crystal	space group	functional	result
tetragonal ordered Ba$_{0.5}$Sr$_{0.5}$HfO$_{3}$	P4/mmm, no. 123	DFT (PBEsol)	mass density 8.042 g cm⁻³; mean nearest-neighbour (NN) spacing 2.230 Å; unit-cell parameter a 5.829 Å; c 4.120 Å; average of the 6 shortest interatomic distances from the Hf site 2.061 Å
trigonal SbB$_{5}$N$_{6}$	P3m1, no. 156	r²SCAN+D3(BJ)	mass density 3.320 g cm⁻³; mean nearest-neighbour (NN) spacing 1.583 Å; unit-cell parameter a 2.602 Å; c 22.16 Å; average of the 3 shortest interatomic distances from the Sb site 1.985 Å